DFT results

At the r2SCAN level, ZnBeGe2N4 (I-4) shows a largest eigenvalue of κ_lat (r2SCAN, phonon BTE, T = 300 K) of 57.70 W/(m K). At the strained cells' stresses (r2SCAN+rVV10) level, Na2ZrS3 (C2/m) shows a longitudinal elastic constant supplied to AMSET of 94 GPa. At the r2SCAN+rVV10 level, Hg2SnGeAs4 (I-4) shows a mass density of 6.98 g cm⁻³, an E_compound − E_competing phases of 38 meV/atom, a cohesive energy per atom of 2.67 eV/atom and a DOS at the Fermi level of 0.00 per eV per atom. According to r2SCANh, of the electrons alone, at long wavelengths, HgSc2O4 (Fd-3m) has a birefringence Δn of 0.000 and a real part of the refractive index of 2.133.